When Pd2RbS3 (R-3m) is calculated with r²SCAN, the average QTAIM charge of Rb is 0.83 e, the average QTAIM charge of Pd is 0.38 e and the average QTAIM charge of S is -0.53 e.